Simulation summary

Calculations on O-vacancy defect near the interface of an amorphous La$_{2}$O$_{3}$ film on amorphous HfO$_{2}$ (2.2 Å into the amorphous HfO2 from interface 2, at a site bonded to 4 Hf) with HSE06 (remark: one site in one model; a metastable level; the glass itself may hold the carrier; this method missed its lab check) yield a 0/-1 CTL referenced to the VBM of amorphous La$_{2}$O$_{3}$ of 4.08 eV, a thermodynamic transition level (0/-1), energy below the conduction band minimum of amorphous La$_{2}$O$_{3}$ of 0.64 eV, a 0/-1 CTL referenced to the VBM of amorphous HfO$_{2}$ of 4.83 eV, a thermodynamic transition level (0/-1), energy below the conduction band minimum of amorphous HfO$_{2}$ of 0.73 eV, a -1/-2 CTL referenced to the VBM of amorphous La$_{2}$O$_{3}$ of 4.08 eV and a thermodynamic transition level (-1/-2), energy below the conduction band minimum of amorphous La$_{2}$O$_{3}$ of 0.65 eV. Calculations on an O vacancy near the interface of amorphous La2O3 on amorphous SiO2 (0.1 Å into the amorphous SiO2 from interface 2, at a site bonded to 2 La + 1 Si) with HISS (remark: one site in one model; a metastable level in HSE06; not converged with the cell's size; the same calculation in HSE06 missed its lab check) yield a +1/0 CTL referenced to the VBM of amorphous La$_{2}$O$_{3}$ of 3.18 eV.